compound	space group	case	functional	mean density of states in a window of roughly ±0.2 eV centred on EF [states/eV per atom]
Ga2S2Te	R-3m	isolated sheet, 1 ML	DFT-LDA	0.257